Q: What does AM05+U give for Na₂AuCoO₄ (Cm, #8) ((100) biaxial strain, ε = +1.5%)?
A: The largest spin moment on one atom is 1.718 μB.

Q: What does HSE06 give for Sn₅MgS₄Te₂ (P3m1, #156)?
A: The computed smallest direct gap is 1.256 eV and the hole mass (harmonic mean over directions) is 0.535 m_e.

Q: What does PET-MAD-S 1.6 (machine-learned potential) give for AgZr₄InC₂ (P6̄m2, #187)?
A: The lowest optical phonon at the zone centre (negative if imaginary) is 44.48 cm⁻¹.

Q: What does r²SCAN give for YZrF6 (Fm-3m) (+1% uniaxial strain along [110])?
A: The density of states within about 0.2 eV of the Fermi level is 0.979 states/eV per atom, the energy relative to the unstrained cell is -0.078 meV/atom and the uniaxial stress, positive in tension is -0.087 GPa.

Q: What does HISS+SOC give for Cd₂GeO₄ (C2/m, #12) (same cell size and shape as Cd₂HfO₄)?
A: The computed smallest direct gap is 2.311 eV.

Task: estimate the MACE-MPA-0 (machine-learned potential) result for CoTe (P6₃/mmc, #194) (remark: without LO-TO splitting).
Answer: highest zone-center phonon 228 cm-1

Q: What does PET-OMat-S (machine-learned potential) give for AgCu₂Al (I4̄m2, #119)?
A: The shear modulus (Hill average) is 29.49 GPa, the Young's modulus (Hill average) is 81.61 GPa, the elastic constant C11 is 135.1 GPa, the elastic constant C12 is 128.7 GPa, the elastic constant C13 is 92.64 GPa and the elastic constant C33 is 155.3 GPa.

Q: What does PBEsol give for ZrP2 (P6/mmm)?
A: The density is 5.334 g/cm³, the mean distance to the nearest neighbour is 2.519 Å, the lattice constant a is 4.053 Å, the lattice constant c is 3.352 Å and the mean distance from the P site to its 3 nearest neighbours is 2.340 Å.
In the lab, ZrP2 (Pnma) shows a density of 5.098 g/cm³ (X-ray).

Q: What does PBEsol+SOC give for Sc₂PdAg (Fm3̄m, #225)?
A: The density of states within about 0.2 eV of the Fermi level is 0.806 states/eV per atom.

Q: What does r²SCAN give for Ti₄RuPd (P4/mmm, #123) ((001) biaxial strain, ε = -1%)?
A: The volume is 15.4 Å³/atom.

Task: estimate the r²SCAN result for HgInGaTe₄ (I4̄, #82).
Answer: formation energy -0.39 eV/atom

Q: What does MACE-MPA-0 (machine-learned potential) give for Y₂In₂AlN₅ (R3̄m, #166)?
A: The shear modulus (Hill average) is 75.87 GPa, the Young's modulus (Hill average) is 197.1 GPa, the elastic constant C11 is 272.4 GPa, the elastic constant C12 is 133.7 GPa, the elastic constant C13 is 80.31 GPa and the elastic constant C33 is 339.3 GPa.

Task: estimate the vdW-DF2 result for LaY₂LuO₆ (P3m1, #156) ((0001) biaxial strain, ε = -1.5%) (remark: doubtful: the cell isn't fully relaxed).
Answer: volume 14.8 Å³/atom

Task: estimate the r²SCAN result for Ge₅Si₃ (R3m, #160) (ε_[112̄0] = +1.2%, uniaxial) (remark: without LO-TO splitting).
Answer: highest zone-center phonon 408 cm-1

Q: What does MS-PBEl give for Mg₄As₂O (I4/mmm, #139)?
A: The electron effective mass is 0.28 m_e.

Task: estimate the HSE06 result for Ta₃VWCr (Imm2, #44).
Answer: formation energy 0.15 eV/atom

Task: estimate the PBEsol result for AuCu₄In (F4̄3m, #216).
Answer: volume 13.8 Å³/atom

Task: estimate the TPSSh result for Cd₂PbS₂Te (P3m1, #156) (same cell size and shape as Cd₂HgS₂Te).
Answer: computed smallest direct gap 1.475 eV

Q: What does r²SCAN+rVV10 give for InGa₃Al₂Sb₆ (C222, #21) (remark: doubtful: it includes the strain energy of another functional's geometry)?
A: The formation energy is -0.20 eV/atom.

Task: estimate the PBEsol result for Ra3Sr3Se2O4 (P-1) (on the lattice of Ra3Sr3S2O4) (remark: without LO-TO splitting).
Answer: highest zone-center phonon 387 cm-1

Task: estimate the HSE06 result for HgCu₄ (I4/m, #87).
Answer: lowest optical phonon at the zone centre (negative if imaginary) 99.03 cm⁻¹

Task: estimate the PBEsol result for AlIr₂Sn₂ (P3̄m1, #164) (remark: without LO-TO splitting).
Answer: highest zone-center phonon 290 cm-1

Q: What does AM05+SOC give for LaCuTe (P6̄m2, #187) (remark: doubtful)?
A: The mean Fermi velocity is 3.377 10⁵ m/s.

Task: estimate the HSE12s result for Pt₂Zn₄AlSi (P6̄m2, #187).
Answer: computed band gap 0.00 eV